Simulation summary

SrFe$_2$PbO$_6$ (strontium iron lead oxide) (space group P4/mmm, #123), at 8 GPa by PBE -> net magnetic moment μ 0.66 μB/atom
Ti$_4$InAlC$_2$ (titanium indium aluminum carbide) (space group P$\bar{6}$m2, #187) by PET-OMat-S (machine-learned potential) (remark: without LO-TO splitting) -> ω$_{max}$(Γ) 639 cm⁻¹
Ru-Al compound RuAl (space group P4/mmm, #123), using the RuNi cell parameters by r2SCAN -> lowest zone-center optical phonon frequency (negative if imaginary) 278.6 cm⁻¹
RuRh2Co3 (space group P3m1) by PW91 -> net magnetic moment μ 0.84 μB/atom
Mg2SiO4 (space group P-3m1) by r2SCAN -> theoretical direct gap E$_g$,dir 3.690 eV; vs expt.: Mg2SiO4 (forsterite, Pnma): band gap = 8.4 eV (single crystal)
MgInAlO$_4$ (magnesium indium aluminum oxide) (space group R3m, #160), uniaxially strained by +2% along [1$\bar{1}$00], zero transverse strain by PBE+D3(BJ) -> effective mass of electrons 0.29 mₑ
ordered Hf$_{0.2}$Zr$_{0.8}$O$_2$ (space group I4/m, #87), (100) biaxial strain, ε = +1.5% by PBE -> strain energy 7.069 meV per atom, direction-averaged in-plane stress σ$_{ip}$ (positive for tension) 6.649 GPa
Pt2Ni2GeSi3 (space group Pm), -2% biaxial strain in the (100) plane by PBE -> theoretical electronic band gap 0.00 eV
Co$_3$Ge$_2$SiZr$_3$ (space group P$\bar{6}$, #174) by PBEsol -> average DOS within approximately ±0.2 eV of the Fermi level 0.717 states/eV per atom, spin polarization around the Fermi energy 5.16 %, maximum local spin moment 0.200 μB
MoPtS4, sheet by PBEsol -> work function Φ 5.50 eV
MgW (space group Cmmm), -0.75% biaxial strain in the (001) plane by PET-OMAD-S (machine-learned potential) -> lowest zone-center optical phonon frequency (negative if imaginary) 104.5 cm⁻¹
Cs$_2$NbO$_6$Sb (space group P4/mmm, #123) by PBEsol -> lowest zone-center optical phonon frequency (negative if imaginary) -331.6 cm⁻¹